First-principles data

freestanding (001)-oriented film of GeO₂ in the α-PbO₂ structure (Pbcn, 10 cation layers thick), indexed on a 4.3 × 5.3 × 4.8 Å cell, bare by r²SCAN+rVV10 (remark: not checked against measurements; the k-mesh can miss a band edge) → ionisation energy (mean of both faces) 7.92 eV, mean electron affinity of the two faces 5.21 eV, calculated band gap (counting any surface states) 2.71 eV